Within r2SCAN+rVV10, rhombohedral CeAgTeS (R-3m) is found to have a magnetic moment of 0.25 μB/atom.
Within DFT (r2SCAN), monoclinic Pd4Cu3Sb2 (C2/m) is found to have a field gradient Vzz (Sb) of -5.30 ×10²¹ V/m², a field gradient's asymmetry (Sb) of 0.44, a quadrupole coupling size (Sb) of 69.5 MHz and a highest NQR line (Sb) of 20.1 MHz.